Calculated properties

Q: What does RPBE//rev-vdW-DF2 give for NH2* on Mo(110) at an acac precoverage of 2.3 nm⁻² (1.75 nm² cell, acac: acetylacetonate) (remark: the same calculation in rev-vdW-DF2 missed its lab check on clean surfaces; the layer rearranges into a lower form than its reference)?
A: The formation energy (against NH3(g) and H2(g)) is -0.43 eV.

Q: What does r2SCAN ΔSCF give for the Cd_Ga-Sn_Ga complex in wurtzite gallium nitride (charge 0, atom: N with 2 Ga at 1.91 Å, 1 Sn at 2.01 Å and 1 Cd at 2.21 Å, 2.0 Å from the defect) (remark: such values missed their lab check)?
A: The core-level N 1s binding-energy shift (relative to the perfect crystal) is -0.22 eV, the initial-state part of the N 1s shift (relative to the perfect crystal) is -0.13 eV and the final-state (screening) part of the N 1s shift (relative to the perfect crystal) is -0.09 eV.

Q: What does PBE0-D3(BJ)//ωB97X-D3(BJ) give for the gas-phase abstraction Pt(CH3)3Cp + NH2 → Pt(CH2)(CH3)2Cp + NH3 (remark: the same calculation in ωB97M-V missed its lab check on transition metals' reaction enthalpies)?
A: The reaction enthalpy at 298 K is -32.1 kJ/mol.

Task: estimate the r2SCAN ΔSCF on HSE06 geometries result for a Ga atom (bonded to 1 O at 1.84 Å, 1 F at 1.87 Å and 2 As at 2.45 to 2.54 Å; bonded to the added F; 0.6 Å into the In0.5Ga0.5As from the interface) at a Ga dangling bond (backed by two As and one O) with added F (charge 0; at the interface) in a stack of Al2O3 on cation-terminated In0.5Ga0.5As(001) (remark: atoms' shifts narrowly missed their lab check; one small model of the interface; the alloy is an ordered stand-in).
Answer: core-level Ga 2p binding-energy shift (relative to the same atom without the defect) 0.43 eV

Q: What does optB88-vdW on rev-vdW-DF2 geometries give for an ordered monolayer of the thiol C10H5F17S (R-SH → RS* + ½ H2, R = 1H,1H,2H,2H-perfluorodecyl) on adsorbate-free Nb(110) surface (packing density 3.26 molecules/nm², 1 per supercell) (remark: this kind of calculation missed its lab check; such changes were mostly too negative; noisy by about 0.05 eV)?
A: The change in work function on coating is 0.14 eV.

Q: What does r2SCAN give for the point defect Pt_Al in vanadium aluminum carbide in P6_3/mmc (remark: not checked against measurements)?
A: The solution energy (against bulk Pt and bulk Al) is -0.37 eV.

Q: What does r2SCAN-D4//ωB97X-D3(BJ) give for the product complex of the gas-phase abstraction MoHCp(CO)3 + O → MoCp(CO)3 + OH (total spin 1) (remark: not checked against measurements)?
A: The enthalpy at 298 K relative to the separated reactants is -284.1 kJ/mol.

Task: estimate the PBEsol result for interstitial B at the metastable form of the coincidence interface of C54 TiSi2(001) with N-terminated wurtzite AlN(000-1) (one solute atom per 0.79 nm², matched at 4:9 surface cells, rotated by 0.1°, AlN strained by 2.5% and 1.9%, with a the shortest axis and c the longest) (remark: not checked against measurements; an idealized interface, with no sites tried inside the AlN; the clean interface may be only metastable).
Answer: segregation energy from an interstitial site in bulk TiSi2 (negative if bound) (most stable site) -1.07 eV

Q: What does HSE06 give for the C_O-Sn_Hf complex in m-hafnium oxide (on O bonded to 3 Hf at 2.08 Å on average, magnetization 1 μB per cell at charge +1 and 2 μB per cell at charge 0) (remark: one charge is never the lowest (negative U); the spin is unsure; one vibration describes it poorly; from an extrapolated curve; such values missed their lab check)?
A: The Huang Rhys factor (charge 0, from the geometry of charge +1) is 110.

Q: What does r2SCAN give for a Ga atom (with a share of the trapped electrons; neighbours O at 1.82, 1.87 and 1.99 Å; nearest metal In at 2.71 Å; 1.54 Å from the defect) at an O vacancy (charge 0; the missing O was bonded to 2 In and 1 Ga; nearest metals Ga at 1.5 Å, In at 1.7 Å, In at 2.5 Å, Ga at 2.8 Å and Zn at 3.1 Å) in amorphous mixed oxide of indium, gallium and zinc in the atomic proportions 2:3:1 (remark: such values missed their lab check; a learned potential made the glass)?
A: The quadrupole coupling C_Q of ⁷¹Ga is 21.6 MHz and the field-gradient asymmetry η is 0.08.

Task: estimate the r2SCAN on r2SCAN+rVV10 geometries result for an Al atom (bonded to O and 2 C, and to O of the surface) of intact adsorbed AlMe2(OiPr) on hydroxylated monoclinic ZrO2(-111), with 4.5 bridging OH per nm² (coverage 0.75 per nm²) (remark: a bond of the surface opens).
Answer: Bader charge of Al (ground state) 2.39 e, Bader charge of Al (with the core hole, counting its charge) 2.61 e and adsorbate's gain of Bader electrons with the core hole (which overstates the charge transfer) 0.22

Q: What does r2SCAN give for the Sb_Si-V_Si complex in beta-silicon carbide (lowest-energy state along the hop path) (remark: not checked against measurements)?
A: The lowest principal value of the elastic dipole (positive if it expands the crystal) (charge 0) is -23.7 eV, the middle principal value of the elastic dipole (positive if it expands the crystal) (charge 0) is 5.8 eV and the highest principal value of the elastic dipole (positive if it expands the crystal) (charge 0) is 14.2 eV.

Q: What does LC-ωPBE-D3(BJ)/SMD//B3LYP-D4 with no outer waters give for the aqueous conversion of [Ce(C3H6NO3)(H2O)6]²⁺ (capped square antiprismatic, doublet, ligand bound by 1 alcohol OH, 1 amine N and 1 carboxyl O, protonated at coordinated alcohol O) to [Ce(C3H6NO3)(H2O)7]²⁺ (tricapped trigonal prismatic, doublet, ligand bound by 1 amine N and 1 carboxyl O, protonated at alcohol O) (balanced by liquid water; ligand, in any protonation state: L-serinate) (remark: not checked against measurements)?
A: The standard Gibbs energy change at 25 °C is 28.1 kJ/mol.

Task: estimate the HSE06 on r2SCAN geometries result for an O atom (bonded to 3 Ga; 3.34 Å from the defect) at interstitial H (charge +1; as a hydroxyl; nearest metals Ga at 2.3 Å, Ga at 2.4 Å, Ga at 2.7 Å, Ga at 3.0 Å and Ga at 3.0 Å) in amorphous In-Ga-Zn oxide (In:Ga:Zn = 1:4:1) (remark: such values missed their lab check; a learned potential made the glass).
Answer: quadrupole coupling C_Q of ¹⁷O 5.17 MHz

Task: estimate the transition-state theory on RPBE result for one tungsten adatom on a 1×1 commensurate ruthenium overlayer two atomic layers thick on Pt(111) (remark: not checked against measurements; the added element's arrangement is assumed; the prefactor is assumed, and may be tenfold off).
Answer: rate per path of hopping in the easiest direction (25 °C) 770 s⁻¹, rate per path of hopping in the easiest direction (100 °C) 95000 s⁻¹, rate per path of hopping in the easiest direction (250 °C) 2.5e+07 s⁻¹ and rate per path of hopping in the easiest direction (400 °C) 5.7e+08 s⁻¹

Q: What does r2SCAN+rVV10 give for Cl on N's site beside a vacancy of N in free-standing monolayer h-BN (remark: the conduction band edge is a weakly bound state; such values missed their lab check)?
A: The transition level below conduction band (+2/+1) is 7.04 eV, the transition level below conduction band (+1/0) is 4.41 eV and the transition level below conduction band (0/-1) is 2.04 eV.

Q: What does r2SCAN+rVV10//rev-vdW-DF2 give for the reaction Co(tmeda)Cl* → Co(tmeda)* + Cl* on Co/Si-terminated CoSi2(110) (tmeda: tetramethylethylenediamine) (remark: this method puts whole depositions too far uphill)?
A: The reaction energy (each species adsorbed separately) is -0.70 eV.

Q: What does HSE06 ΔSCF on r2SCAN+rVV10 geometries give for an Al atom (in C4H10AlO4; bonded to 2 O, and to 3 O of the surface) of the adsorbed product of the step O-AlMe(OiPr)* + O3 → O-Al(OiPr)(OOOMe)* (earlier: AlMe2(OiPr) monomer binds at O-H and loses Me as CH4) on hydroxylated α-Al2O3 (0001) facet with bridge-bonded OH at a surface concentration of 15.3/nm² (0.73 nm⁻² coverage) (remark: not checked against measurements; the product may have lower forms)?
A: The core-level Al 2p3/2 binding-energy shift (relative to Al bonded to O and 2 C in gaseous AlMe2(OiPr)) is -1.63 eV.

Task: estimate the G0W0@ωB97X-D3(BJ)//ωB97X-D3(BJ) result for gaseous CoCl2(OMe2) (name: dichloro(dimethyl ether)cobalt) (remark: not checked against measurements).
Answer: binding energy of occupied level 19 (counted from the highest, with levels of like energy grouped) 14.4 eV, binding energy of occupied level 20 (counted from the highest, with levels of like energy grouped) 14.8 eV, binding energy of occupied level 21 (counted from the highest, with levels of like energy grouped) 14.8 eV, binding energy of occupied level 22 (counted from the highest, with levels of like energy grouped) 15.0 eV, binding energy of occupied level 23 (counted from the highest, with levels of like energy grouped) 15.1 eV and binding energy of occupied level 24 (counted from the highest, with levels of like energy grouped) 15.2 eV

Task: estimate the HSE06 on r2SCAN+rVV10 geometries result for polar orthorhombic (Pca21) Hf0.5Zr0.5O2 with Mg on 6.25% of the cation sites and compensating vacancies on 3.12% of the O sites ((111) thin film, in-plane biaxial strain -2%, one Hf15Zr15Mg2O62 quasirandom supercell, homogeneous ferroelectric switching with the path passing through the tetragonal polymorph) (remark: the tetragonal structure is distorted).
Answer: computed band gap (at the transition state) 5.52 eV

Task: estimate the PBEsol result for the band of the Si-O stretch of OH bonded to Si (mixed with the rock of CH3 bonded to C; motion of the slab's own bonds; the higher in wavenumber of 2 such; 2 modes per cell) at the reacting site after the step O-SiMe3* + ZnEt2 → O-ZnEt* + SiMe3Et (earlier: SiMe3(NMe2) binds at O-H and loses NMe2 as HNMe2) on α-cristobalite SiO2(101) with 4.9 single silanols per nm² (1.6 nm² cell) (remark: such values missed their lab check in r2SCAN+rVV10; the product may have lower forms).
Answer: harmonic wavenumber (intensity-weighted mean) 915 cm-1

Task: estimate the DD-PBE0 result for H interstitial in amorphous In-Zn-O (In:Zn = 1:2) (mean over samples, E_F = E_c, versus ½H2) (remark: a learned potential made the glass; the activation energy is too high, to judge by measurements).
Answer: lowest formation energy plus long-range migration barrier (charge +1) 0.27 eV

Q: What does PBE0-D3(BJ)/SMD//B3LYP-D4 with 12 explicit outer waters give for the displacement of one H2O from aqueous [Co(H2O)6]³⁺ by Br⁻ to form [CoBr(H2O)5]²⁺ (remark: the same calculation in ωB97M-V/SMD missed its lab check; the method's mean absolute error on like measurements is 3.3 log units; a species may have a lower form)?
A: The log10 of the binding constant at 25 °C is 0.1.

Task: estimate the LAK on r2SCAN geometries result for the nearest metal to an H on metal at an O vacancy holding two H (charge 0) in amorphous mixed oxide of indium, gallium and zinc in the atomic proportions 1:2:1 (remark: such values missed their lab check; a learned potential made the glass; some sites include a lasting rearrangement of the glass).
Answer: size of the quadrupole coupling C_Q of ⁶⁷Zn (mean over 4 sites where that is Zn) 23.0 MHz, size of the quadrupole coupling C_Q of ⁶⁷Zn (lowest of 4 sites where that is Zn) 10.9 MHz, size of the quadrupole coupling C_Q of ⁶⁷Zn (highest of 4 sites where that is Zn) 50.1 MHz, scatter (1σ) of the size of the quadrupole coupling C_Q of ⁶⁷Zn (over 4 sites where that is Zn) 18.3 MHz, size of the quadrupole coupling C_Q of ⁷¹Ga (mean over 9 sites where that is Ga) 18.5 MHz and size of the quadrupole coupling C_Q of ⁷¹Ga (lowest of 9 sites where that is Ga) 8.9 MHz